HSE06 run on C15H13N3O3 in P-1 finished: computed electronic band gap = 2.47 eV